formula, case, method, remark, C_Q(²H) [MHz], asymmetry parameter η of the electric field gradient tensor
"In-Ga-Zn oxide (amorphous, 3:1:1 metal atomic ratio)", "H atom (neighbours In at 1.73 Å (which has 5 O); nearest O at 2.46 and 2.49 Å) at interstitial H (charge -1; as H on metal; nearest metals In at 1.7 Å, Ga at 2.4 Å, Ga at 2.9 Å, In at 2.9 Å and In at 3.2 Å)", HSE06 on r²SCAN geometries, "such values missed their lab check, which had only other elements; a learned potential made the glass; usually not the lowest form at this charge", 0.063, 0.06
amorphous Ga-Zn-O with Ga:Zn = 1:2, "H atom (neighbours Zn at 1.67 Å (which has 3 O), Zn at 1.76 Å (3 O); nearest O at 2.72 and 2.75 Å) at interstitial H (charge -1; as H on metal; nearest metals Zn at 1.7 Å, Zn at 1.8 Å, Zn at 2.7 Å, Zn at 3.0 Å and Zn at 3.3 Å)", HSE06 on r²SCAN geometries, "such values missed their lab check, which had only other elements; a learned potential made the glass; usually not the lowest form at this charge; includes a lasting rearrangement of the glass", 0.074, 0.09